Computed values

RPBE//rev-vdW-DF2 gives RhF2* + H* → RhF* + HF* on Rh(111) (remark: the saddle is only one stage's, and another may be higher; DFT didn't follow the whole path) a barrier height from the separately adsorbed reactants of 0.84 eV.
HISS predicts that oxygen interstitial (O_i) in amorphous In-Zn oxide with In:Zn = 1:1 (at a site where it rests at charge 0 as a peroxide ion, with O bonded to In at 2.19 Å, In at 2.23 Å, In at 2.30 Å, and O bonded to Zn at 1.99 Å, In at 2.27 Å) (remark: a learned potential made the glass; not checked against measurements, and a related check on crystals missed; a single hole may be bound too weakly; one site in one model; includes a lasting rearrangement of the glass) has an effective electron correlation energy (U) of -1.10 eV.